Crystal, Symmetry, System, Method, Result
NaCuSe, P4/nmm, "uniaxial [110] strain of +2%, laterally clamped", CHGNet 0.3.0 (machine-learned potential), wavenumber of the lowest-lying optical phonon at the Brillouin zone centre (negative if imaginary) -33.09 cm^-1
ordered Hg0.5Zn0.5S, P6_3mc, +2.4% [11-20] uniaxial strain, LDA, calculated VBM–CBM gap 0.15 eV
TiVWGe6, P2, -2.4% [010] uniaxial strain, PBE, unit cell dimension a 4.906 angstrom; b 6.539 angstrom; lattice parameter c 4.918 angstrom; crystal density 8.716 g/cm3; average nearest-neighbor distance ⟨d_NN⟩ 2.584 angstrom; smallest first-neighbour distance of titanium 2.610 angstrom
cobalt disilicide (CoSi2), I4/mmm, -, WC, density of electronic states g(E) within roughly 0.2 eV on either side of the Fermi level 0.366 states/eV per atom; mean Fermi velocity ⟨v_F⟩ 5.734 10⁵ m/s